Within DFT-PBEsol, In2AlGaP3As (space group Cm) is found to have an E_form of -0.32 eV per atom.

Within DFT (LDA), ferroelectric LiNbO3 (space group R3c) is found to have an energy per atom referenced to the R-3c structure of -25.67 meV/atom.

trigonal GaBP2 (space group P3m1) was studied in DFT-r2SCAN, where its orientationally averaged effective hole mass (harmonic average) equals 0.319 m_e.

monoclinic MnZnS2 (space group Cm) (under biaxial strain of -0.5% in the (001) plane) was studied in DFT-PBE, where its volume equals 20.5 Å^3/atom.

Within GFN1-xTB (tight binding), hcp Rh (space group P63/mmc) (+1.6% [11-20] uniaxial strain) (remark: without LO-TO splitting) is found to have a highest optical phonon frequency at Γ of 184 cm^-1.

A sheet of Bi2Te3 was studied in r2SCAN+D3(BJ), where its orientationally averaged effective hole mass (harmonic average) equals 0.748 m_e.

monoclinic CaZn2O3 (space group C2) was studied in DFT-PBEsol, where its volume equals 13.3 Å^3/atom.

Within DFT-PBE, monoclinic VTiSSe3 (space group Pm) (remark: doubtful: it includes the strain energy of another functional's geometry) is found to have an E_form of -1.00 eV per atom.

Within DFT-r2SCAN, rhombohedral RuNi (space group R-3m) (under biaxial strain of +1.5% in the (0001) plane) is found to have a near-Fermi-level density of states (DOS, window half-width ≈ 0.2 eV) of 1.263 states/eV per atom and an average band velocity magnitude at E_F of 3.915 10⁵ m/s.

tetragonal HfTaC2 (space group P4/mmm) was studied in WC, where its volume equals 11.6 Å^3/atom.

Cd3HgZnS5 (space group Cm) was studied in DFT-PBE, where its electron effective mass equals 0.11 m_e.

Within DFT (LDA), orthorhombic TaW2 (space group Fmmm) (under biaxial strain of -0.75% in the (001) plane) is found to have a volume of 15.8 Å^3/atom.

rhombohedral IrCo3Si4 (space group R3) (-3% biaxial strain in (0001), no Poisson relaxation) was studied in MACE-MPA-0 (machine-learned potential), where its lowest ω_opt(Γ) (< 0 if imaginary) equals 164.1 cm^-1.

Within PET-OMat-S (machine-learned potential), trigonal Al2InN3 (space group P-3m1) is found to have an E_form of -0.62 eV per atom.

Within DFT-PBE, orthorhombic MgCuPCl (space group Pmm2) (under an applied pressure of 6 GPa) is found to have a volume of 19.6 Å^3/atom.

tetragonal Fe8Co7Ni (space group P4/mmm) (under biaxial strain of +1% in the (001) plane) was studied in MACE-MPA-0 (machine-learned potential), where its volume equals 11.8 Å^3/atom.

Within DFT (LDA), monoclinic NaScSi2O6 (space group C2/c) is found to have a computed direct gap E_g,dir of 5.163 eV.

orthorhombic Mo3Al (space group Immm) (+4.5% [010]/[001] shear strain) was studied in PET-OMAD-S (machine-learned potential), where its strain energy per atom equals 5.556 meV/atom and its stress in shear equals 2.618 GPa.

rhombohedral Rb2TeCl3I3 (space group R3m) (at the lattice parameters of Cs2TeCl3I3) was studied in DFT (LDA), where its electron effective mass equals 0.49 m_e.

Within PET-MAD-S 1.6 (machine-learned potential), orthorhombic Pb2HfTiO6 (space group Pmm2) (+1% biaxial strain in (001), no Poisson relaxation) (remark: without LO-TO splitting) is found to have a highest optical phonon frequency at Γ of 700 cm^-1.

orthorhombic NaFe3Ir4O12 (space group Immm) was studied in PBE+U, where its volume equals 11.1 Å^3/atom.

tetragonal Ga3NAs2 (space group I-4m2) (at the lattice parameters of Al3NAs2) was studied in DFT-r2SCAN, where its bulk modulus B_0 equals 114 GPa.

Within rev-vdW-DF2, a sheet of CdPb3O4 (both in-plane lattice constants changed by +1.6%) (remark: doubtful) is found to have an electron affinity (EA) of 2.96 eV.

Within DFT-PBE, tetragonal HfTi3O8 (space group P-4m2) is found to have a volume of 10.5 Å^3/atom.

Within PET-MAD-S 1.6 (machine-learned potential), SnSi9 (space group R3m) is found to have a C44 of 43.13 GPa, a VRH Poisson's ratio of 0.248, an empirical Vickers hardness estimate of 7.322 GPa, an isotropic aggregate V_P of 7.094 km s⁻¹, a v_t (polycrystal) of 4.106 km s⁻¹ and a Debye temperature (elastic) of 488.4 K.

Within SevenNet-0 (machine-learned potential), trigonal Co2NiSi6 (space group P-3m1) (under biaxial strain of -1.2% in the (0001) plane) is found to have a strain energy per atom of 1.461 meV/atom and a mean biaxial stress (tension positive) of -1.464 GPa.

Mo2S3Se (space group P3m1) was studied in PBE+D3(BJ), where its volume equals 17.8 Å^3/atom.

Within DFT-r2SCAN, orthorhombic NbTi3Si2Ge2 (space group Pmmm) (-2% [001] uniaxial strain) is found to have a volume of 15.5 Å^3/atom.

Ga3AlP2As2 (space group Pmm2) (-1% uniaxial strain along [001]) was studied in DFT-PBE, where its strain energy per atom equals 0.603 meV/atom and its axial stress under uniaxial loading (tensile positive) equals -0.814 GPa.

Within DFT-PBE, monoclinic SnGe2Si3N8 (space group Pm) (+2% [001] uniaxial strain) is found to have a static relative permittivity of 10.3.

tetragonal RbFeCl4 (space group P4/mmm) was studied in DFT (LDA), where its highest spin magnetic moment among all atomic sites equals 3.450 Bohr magnetons.

Within DFT-PBEsol, orthorhombic TiWSi4 (space group Amm2) (-1% [100] uniaxial strain) is found to have a d_max from Ti to its first coordination shell of 2.690 Å and an average Poisson strain of 0.383 %.